DFT results

monoclinic hafnium oxide (space group P2_1/c, No. 14), defect pair of nitrogen on the oxygen site and indium on the hafnium site | r2SCAN | metastable ε(+2/+3) − Ev 0.81 eV | metastable ε(+1/+2) − Ev 0.71 eV | metastable ε(0/+1) − Ev 1.46 eV | metastable ε(-1/0) − Ev 1.17 eV | metastable ε(-2/-1) − Ev 1.30 eV
bixbyite In2O3 (space group Ia-3), Hf on In's site next to a vacancy of In | PBE0 (remark: Hf_In–v_In(+2) can rearrange into a lower defect; the host may rearrange around Hf_In–v_In(+2); the host may rearrange around Hf_In–v_In(+1)) | ε(+1/+2) − Ev 0.88 eV
monoclinic Sr2(O2)F2 (space group C2/m, No. 12), (11-1)-oriented surface, terminated by F over O, from the bulk band edges | HSE06 | electron affinity 0.5 eV
SmAg2Si2 (space group I4/mmm), (101) surface, ending in half a plane of Sm over Ag | r2SCAN | out-of-plane displacement of outer samarium atoms (positive away from the slab centre) -0.37 Å
ZrFe6Ge6 (space group P6/mmm), (0001) surface, ending in half a plane of Ge over Ge | r2SCAN | direction-averaged surface stress (tensile positive) 2.7 N/m
monoclinic C8H4F3N (space group P2_1/c, No. 14), sulfur on the fluorine site, site 4e at 0.2 0.61 0.25 | r²SCAN+rVV10 with HSE06 band edges | no. of unpaired e⁻ (charge +1) 0.00 | no. of unpaired e⁻ (charge 0) 1 | no. of unpaired e⁻ (charge -1) 0.00
orthorhombic Na2UO2(BO3) (space group Cmcm, No. 63), (100)-oriented surface, terminated by NaO over UO3B | r²SCAN+U | offset of occupied surface levels above the VB edge 0.21 eV | direction-averaged surface stress (tensile positive) -0.5 N/m
MgIrP (space group P21/c), (001) surface, ending in P over Mg | r2SCAN | out-of-plane displacement of outer phosphorus atoms (positive away from the slab centre) 0.15 Å